Computed values

Q: What does HSE06 ΔSCF on r2SCAN+rVV10 geometries give for a surface Ga atom (bonded to 4 O; 0.7 Å below the adsorbate-free surface's top heavy atom) beside reacted AsH3 (split into AsH2 (on Ga) and H (on O)) on bare β-Ga2O3(010) (coverage 0.73 per nm²) (remark: its lab check passed, but had no case like this; the surface is metastable, as it has a lower form; its calibration, in a metal, may not carry over; other products may be lower)?
A: The Ga 2p3/2 core-level binding energy (CLBE, from the surface's pre-adsorption vacuum level, aligned to one measured peak) is 1124.18 eV.